Computed values

Calculations on Mn2FeGe5 (P-4n2) (temperature: 600 K) with r²SCAN (remark: metallic, and in good metals electrons carry most of the heat; the lattice part leaves out scattering by electrons, so may be too high) yield a κ_L of 1.3 W/m·K, a κ_L (isotopically pure) of 1.3 W/m·K, a lattice thermal conductivity at a grain size of 100 nm of 1.2 W/m·K, a lattice thermal diffusivity of 0.45 mm²/s, a constant-volume heat capacity of 2.81 MJ/(m³ K) and an anharmonic phonon line width in % of frequency (heat-capacity-weighted average) of 4.8.

Calculations on CaMg2TeO6 (R3) (temperature: 600 K) with r²SCAN yield a κ_L of 3.5 W/m·K, a κ_L (isotopically pure) of 3.5 W/m·K, a lattice thermal conductivity at a grain size of 100 nm of 2.8 W/m·K, a lattice thermal diffusivity of 1.1 mm²/s, a constant-volume heat capacity of 3.27 MJ/(m³ K) and an anharmonic phonon line width in % of frequency (heat-capacity-weighted average) of 3.9.